AlGaAsN in Cm / PET-OMAD-S (machine-learned potential) / energy of mixing from GaAlN2 and GaAlAs2 in the P3m1 structure 158.7 meV/atom